DFT results

According to HISS, interstitial-type H defect near the interface of a monoclinic HfO₂(001) layer on non-crystalline SiO₂ (4.4 Å into the amorphous SiO2 from interface 2, bonded to 1 O at charge +1, bonded to 1 Si at charge -1, Fermi level at the VBM of monoclinic HfO2, against H2 molecules) (remark: one site in one model; its depth differs with its charge; not checked against measurements) has an E^f (q = +1) of -2.90 eV. According to rev-vdW-DF2, CH₂N(ads) on Pt(111) (remark: this method missed its lab check) has a reaction energy to form it from the gases CH₄, NH₃ and H₂ of 1.45 eV. According to RPBE//rev-vdW-DF2, cyclo[CH2CH2CH2CHCHCH] adsorbed on Si-terminated TiSi(210) (axes b < c < a) (remark: the same calculation in rev-vdW-DF2 missed its lab check) has a reaction energy of formation from gaseous CH₄ and gaseous H₂ of 6.85 eV. At the RPBE//rev-vdW-DF2 level, Co(CH₃CH(CH₂)NC(CH₃)NCH(CH₃)CH₃) adspecies on the (100) surface of Co/Si-terminated CoSi (remark: the same calculation in rev-vdW-DF2 missed its lab check) shows a reaction energy to form it from solid cobalt and gaseous CH₄, NH₃ and H₂ of 9.00 eV. At the HSE06 (relaxed in HSE06) level, interstitial O in amorphous In-Zn oxide (In:Zn = 1:3) (at a site where it rests at charge 0 as a peroxide ion, with O bonded to Zn at 1.99 Å, In at 2.20 Å, In at 2.52 Å, and O bonded to Zn at 1.95 Å, In at 2.14 Å, Fermi level at the conduction band minimum, against ½O2) (remark: a learned potential made the glass; not checked against measurements, and a related check on crystals missed; one site in one model) shows a defect formation energy E^f[X^q] for q = 0 of 0.85 eV, a defect formation energy E^f[X^q] for q = -1 of 0.68 eV and a defect formation energy E^f[X^q] for q = -2 of 0.01 eV. At the rev-vdW-DF2 level, CCHCO(ads) on Ir(211) (remark: this method missed its lab check) shows a reaction energy to form it from the gases CH₄, H₂O and H₂ of 3.10 eV. At the DD-PBE0 level, oxygen interstitial (O_i) in a-In-Ga-Zn-O with In:Ga:Zn = 4:2:3 (at a site where it rests at charge 0 as a peroxide ion, with O bonded to In at 2.11 Å, In at 2.29 Å, and O bonded to In at 2.17 Å, In at 2.21 Å, Fermi level at the conduction band minimum, against ½O2) (remark: a learned potential made the glass; not checked against measurements, and a related check on crystals missed; a single hole may be bound too weakly; one site in one model) shows a defect formation energy E^f[X^q] for q = -1 of 0.33 eV. At the rev-vdW-DF2 level, C adatom on Mo(110) already carrying 12.5 CO species/nm² (1.12 nm² cell) (remark: this method missed its lab check on clean surfaces) shows a reaction energy of formation from gaseous CH₄ and gaseous H₂ of 1.81 eV and a shift in adsorption energy vs. the clean surface (positive if weaker) of 0.94 eV. According to optB88-vdW//rev-vdW-DF2, CHC(O)CF(O)O(ads) on Cu(111) (remark: the same calculation in rev-vdW-DF2 missed its lab check) has a reaction energy of formation from gaseous CH₄, H₂O, HF and H₂ of 6.64 eV. At the rev-vdW-DF2 level, CHCHCHCHCH adsorbed on Ru(10-11) (remark: this method missed its lab check) shows a reaction energy of formation from gaseous CH₄ and gaseous H₂ of 3.21 eV. According to DD-PBE0, a-In-Ga-O (In:Ga = 2:1) containing an F_i defect (at a site where it rests at charge -1 as a fluoride ion, with F bonded to Ga at 1.93 Å, In at 2.18 Å, In at 2.48 Å, Fermi level at the conduction band minimum, against ½F2) (remark: a learned potential made the glass; not checked against measurements; one site in one model; includes a lasting rearrangement of the glass) has a defect formation energy E^f[X^q] for q = -1 of -2.99 eV. According to HISS, fluorine substituting for oxygen in amorphous InGaZnO₄ (at an O site originally bonded to Ga at 1.86 Å, Zn at 1.97 Å, In at 2.21 Å, Fermi level at the conduction band minimum, against ½F2 and ½O2) (remark: a learned potential made the glass; not checked against measurements; one site in one model; includes a lasting rearrangement of the glass) has a defect formation energy E^f[X^q] for q = -1 of 0.99 eV. At the rev-vdW-DF2 level, chain-C6 adsorbed on Si-terminated C54-TiSi2(111) (chain-C6: a chain of bare carbon atoms) (remark: this method missed its lab check; the surface itself rearranges) shows a reaction energy of formation from gaseous CH₄ and gaseous H₂ of 9.79 eV. At the r2SCAN+rVV10//rev-vdW-DF2 level, adsorbed N(CH₃)₂ on the Si-terminated (011) facet of PtSi (axes chosen so that b < a < c) (remark: the same calculation in rev-vdW-DF2 missed its lab check) shows a reaction energy to form it from the gases CH₄, NH₃ and H₂ of 0.50 eV. At the HSE06 (relaxed in HSE06) level, interstitial molecular O₂ in amorphous In-Ga-Zn-O with In:Ga:Zn of 3:1:2 (mean over sites beside voids, Fermi level at the conduction band minimum, against O2 gas) (remark: a learned potential made the glass; not checked against measurements, and a related check on crystals missed; without dispersion) shows a defect formation energy E^f[X^q] for q = 0 of 1.28 eV, a defect formation energy E^f[X^q] for q = -1 of 0.64 eV and a defect formation energy E^f[X^q] for q = -2 of 0.29 eV. At the r²SCAN level, O interstitial near the SiO₂/Si₃N₄ interface (2.9 Å into the amorphous Si3N4 from interface 1, bonded to 2 Si at charge +1, bonded to 2 Si at charge -2, Fermi level at the VBM of amorphous Si3N4, against O2 molecules) (remark: one site in one model; includes a wider rearrangement of the stack; not checked against measurements) shows an E^f (q = +1) of -3.29 eV and an E^f (q = 0) of -3.36 eV. According to r²SCAN, fluorine interstitial (F_i) in a-In-Ga-Zn-O with In:Ga:Zn = 1:3:6 (at a site where it rests at charge -1 as a fluoride ion, with F bonded to Zn at 1.98 Å, Zn at 1.98 Å, Fermi level at the conduction band minimum, against ½F2) (remark: a learned potential made the glass; not checked against measurements; one site in one model) has a defect formation energy E^f[X^q] for q = -1 of -3.22 eV. At the HSE06 (relaxed in HSE06) level, interstitial F in amorphous In2O3 (mean over sites, Fermi level at the conduction band minimum, against ½F2) (remark: a learned potential made the glass; not checked against measurements) shows a defect formation energy E^f[X^q] for q = -1 of -2.77 eV. According to RPBE//rev-vdW-DF2, adsorbed cyclo[C(CHC)CCCHCH] on the Al-terminated RuAl(100) surface (remark: the same calculation in rev-vdW-DF2 missed its lab check) has a reaction energy of formation from gaseous CH₄ and gaseous H₂ of 11.28 eV. According to HISS, a single N-for-O substitution in an amorphous oxide with cation composition In:Ga:Zn = 1:1:4 (at an O site originally bonded to Ga at 1.84 Å, Zn at 1.99 Å, In at 2.18 Å, Zn at 2.25 Å, Fermi level at the conduction band minimum, against ½N2 and ½O2) (remark: a learned potential made the glass; not checked against measurements, and a related check on crystals missed; a single hole may be bound too weakly; one site in one model) has a defect formation energy E^f[X^q] for q = 0 of 4.79 eV. At the rev-vdW-DF2 level, adsorbed N(CH₃)₂ on Al/Ni-terminated NiAl(110) (remark: this method missed its lab check) shows a reaction energy to form it from the gases CH₄, NH₃ and H₂ of 1.47 eV. According to RPBE//rev-vdW-DF2, SiH₂F* on Si-terminated t-WSi₂(112) (remark: the same calculation in rev-vdW-DF2 missed its lab check; some starts fell apart, so it may be short-lived) has a reaction energy to form it from the gases HF, SiH₄ and H₂ of -1.52 eV. According to r²SCAN, F at an interstitial site in a-Ga₂O₃ (at a site where it rests at charge -1 as a fluoride ion, with F bonded to Ga at 1.95 Å, Ga at 1.98 Å, Fermi level at the conduction band minimum, against ½F2) (remark: a learned potential made the glass; not checked against measurements; one site in one model) has a defect formation energy E^f[X^q] for q = -1 of -3.78 eV. According to HISS, oxygen interstitial (O_i) in a-In-Ga-Zn-O with In:Ga:Zn = 2:3:1 (at a site where it rests at charge 0 as a peroxide ion, with O bonded to Ga at 2.11 Å, In at 2.20 Å, In at 2.54 Å, and O bonded to Ga at 2.16 Å, In at 2.17 Å, In at 2.48 Å, Fermi level at the conduction band minimum, against ½O2) (remark: a learned potential made the glass; not checked against measurements, and a related check on crystals missed; a single hole may be bound too weakly; one site in one model; includes a lasting rearrangement of the glass; a lower form of another sort isn't counted) has a defect formation energy E^f[X^q] for q = -1 of -0.46 eV.